First-principles data

| Crystal | Symmetry | Functional | Result |
|---|---|---|---|
| CaCuMg₃ | Cmmm, orthorhombic | DFT-r2SCAN | average Ca Bader charge 1.28 e; average Mg Bader charge 0.66 e; average Cu Bader charge -3.25 e |
| Al₃AuTi₂ | R3̄m, rhombohedral | DFT-r2SCAN | average Ti Bader charge 1.08 e; average Au Bader charge -3.63 e; average Al Bader charge 0.49 e |
| CrMg₃₀O₃₂Y | P4/mmm, tetragonal | r²SCAN+U | average Y Bader charge 2.12 e; average Mg Bader charge 1.74 e; average Cr Bader charge 0.89 e; average O Bader charge -1.73 e |
| Ba₄In₁₃Pt₉ | P6̄m2, hexagonal | DFT-r2SCAN | average Ba Bader charge 1.30 e; average Pt Bader charge -1.29 e; average In Bader charge 0.50 e |
| Li₃O₁₉Ta₇ | P6₃/m, hexagonal | DFT-r2SCAN | average Li Bader charge 0.91 e; average Ta Bader charge 3.08 e; average O Bader charge -1.28 e |
| SrAu4Ga2Sn | R-3m | DFT-r2SCAN | average Sr Bader charge 1.45 e; average Au Bader charge -0.81 e; average Ga Bader charge 0.56 e; average Sn Bader charge 0.67 e |
| BBiHf₂ | P6₃/mmc, hexagonal | DFT-r2SCAN | average Hf Bader charge 1.57 e; average B Bader charge -2.22 e; average Bi Bader charge -0.92 e |
| C6H6AgClN4O4 | P-1 | r²SCAN+rVV10 | average Ag Bader charge 0.63 e; average C Bader charge 0.33 e; average O Bader charge -1.05 e; average N Bader charge -0.81 e; average H Bader charge 0.26 e; average Cl Bader charge 3.28 e |
| CrNi12Cu3 | P4/mmm | DFT-r2SCAN | average Cr Bader charge 0.87 e; average Ni Bader charge -0.08 e; average Cu Bader charge 0.04 e |
| AgF₄Na | I4/mcm, tetragonal | DFT-r2SCAN | average Na Bader charge 0.92 e; average Ag Bader charge 1.54 e; average F Bader charge -0.61 e |
| Ag₃F₁₂Zn₄ | Im3̄, cubic | DFT-r2SCAN | average Ag Bader charge 0.97 e; average Zn Bader charge 1.53 e; average F Bader charge -0.75 e |
| AuLaPd₆ | P4/mmm, tetragonal | DFT-r2SCAN | average La Bader charge 1.45 e; average Pd Bader charge -0.21 e; average Au Bader charge -0.20 e |
| As₂Au₃CsK₂ | R3̄m, rhombohedral | r²SCAN+rVV10 | average Cs Bader charge 0.74 e; average K Bader charge 0.79 e; average Au Bader charge -0.39 e; average As Bader charge -0.57 e |
| Bi₂CaSr₂ | Ibam, orthorhombic | r²SCAN+rVV10 | average Sr Bader charge 1.40 e; average Ca Bader charge 1.31 e; average Bi Bader charge -2.06 e |
| YHf2Ga9 | P4/mmm | DFT-r2SCAN | average Y Bader charge 1.47 e; average Hf Bader charge 1.32 e; average Ga Bader charge -0.46 e |
| lanthanum monoantimonide (LaSb) | P4/mmm, tetragonal | r²SCAN+rVV10 | average La Bader charge 1.29 e; average Sb Bader charge -1.29 e |